Computed values

| Formula | Space group | Method | Result |
|---|---|---|---|
| Rb₃VTeSe₃ | R3m, #160 | r2SCAN+rVV10 | average atomic basin volume of rubidium from Bader analysis 29.6 Å³; average atomic basin volume of vanadium from Bader analysis 11.4 Å³; average atomic basin volume of tellurium from Bader analysis 50.8 Å³; average atomic basin volume of selenium from Bader analysis 42.8 Å³ |
| TiW5Cr6 | Immm | r2SCAN | average atomic basin volume of titanium from Bader analysis 9.5 Å³; average atomic basin volume of tungsten from Bader analysis 17.2 Å³; average atomic basin volume of chromium from Bader analysis 11.4 Å³ |
| Rb₆CrP₄ | P6₃mc, #186 | r2SCAN+rVV10 | average atomic basin volume of rubidium from Bader analysis 30.0 Å³; average atomic basin volume of chromium from Bader analysis 11.8 Å³; average atomic basin volume of phosphorus from Bader analysis 40.9 Å³ |
| Zr₃Fe₂ | P4/mmm, #123 | r2SCAN | average atomic basin volume of zirconium from Bader analysis 17.1 Å³; average atomic basin volume of iron from Bader analysis 18.4 Å³ |
| Mg₃Cu | Pnma, #62 | r2SCAN | average atomic basin volume of magnesium from Bader analysis 9.2 Å³; average atomic basin volume of copper from Bader analysis 49.8 Å³ |
| Sr₃Ac₂UP₆ | C2/m, #12 | r2SCAN+rVV10 | average atomic basin volume of strontium from Bader analysis 20.0 Å³; average atomic basin volume of actinium from Bader analysis 25.6 Å³; average atomic basin volume of uranium from Bader analysis 19.8 Å³; average atomic basin volume of phosphorus from Bader analysis 34.8 Å³ |
| Tl₃CuZn₂F₉ | C2/m, #12 | r2SCAN+U | average atomic basin volume of thallium from Bader analysis 24.0 Å³; average atomic basin volume of copper from Bader analysis 9.0 Å³; average atomic basin volume of zinc from Bader analysis 8.6 Å³; average atomic basin volume of fluorine from Bader analysis 12.5 Å³ |
| Pr3Ir4Ge13 | Pm-3n | r2SCAN | average atomic basin volume of praseodymium from Bader analysis 18.9 Å³; average atomic basin volume of iridium from Bader analysis 20.7 Å³; average atomic basin volume of germanium from Bader analysis 18.4 Å³ |
| C₁₂H₁₀Mn₂N₄O₁₀ | P2₁/c, #14 | r2SCAN+rVV10 | average atomic basin volume of manganese from Bader analysis 10.5 Å³; average atomic basin volume of carbon from Bader analysis 7.8 Å³; average atomic basin volume of oxygen from Bader analysis 16.5 Å³; average atomic basin volume of nitrogen from Bader analysis 14.2 Å³; average atomic basin volume of hydrogen from Bader analysis 4.0 Å³ |
| MnPd4Au | Cmmm | r2SCAN | average atomic basin volume of manganese from Bader analysis 10.7 Å³; average atomic basin volume of palladium from Bader analysis 15.7 Å³; average atomic basin volume of gold from Bader analysis 18.2 Å³ |
| Ti₄GeC₂As | P6̄m2, #187 | r2SCAN | average atomic basin volume of titanium from Bader analysis 9.1 Å³; average atomic basin volume of germanium from Bader analysis 22.3 Å³; average atomic basin volume of carbon from Bader analysis 13.5 Å³; average atomic basin volume of arsenic from Bader analysis 20.6 Å³ |
| SrPtBi₃ | Pmn2₁, #31 | r2SCAN+rVV10 | average atomic basin volume of strontium from Bader analysis 21.1 Å³; average atomic basin volume of platinum from Bader analysis 27.4 Å³; average atomic basin volume of bismuth from Bader analysis 33.5 Å³ |
| C₁₆H₁₀Fe₄O₁₂S₄ | P1̄, #2 | r2SCAN+rVV10 | average atomic basin volume of iron from Bader analysis 9.6 Å³; average atomic basin volume of hydrogen from Bader analysis 6.6 Å³; average atomic basin volume of carbon from Bader analysis 10.0 Å³; average atomic basin volume of oxygen from Bader analysis 19.5 Å³; average atomic basin volume of sulfur from Bader analysis 22.4 Å³ |
| K₂PbNiF₆ | Pmmn, #59 | r2SCAN+U | average atomic basin volume of potassium from Bader analysis 20.3 Å³; average atomic basin volume of lead from Bader analysis 22.2 Å³; average atomic basin volume of nickel from Bader analysis 8.7 Å³; average atomic basin volume of fluorine from Bader analysis 15.8 Å³ |
| Sr3Au3Zn2 | Cmcm | r2SCAN | average atomic basin volume of strontium from Bader analysis 20.5 Å³; average atomic basin volume of gold from Bader analysis 33.8 Å³; average atomic basin volume of zinc from Bader analysis 19.8 Å³ |
| VRhZn | P4/nmm | r2SCAN | average atomic basin volume of vanadium from Bader analysis 10.7 Å³; average atomic basin volume of rhodium from Bader analysis 17.3 Å³; average atomic basin volume of zinc from Bader analysis 12.2 Å³ |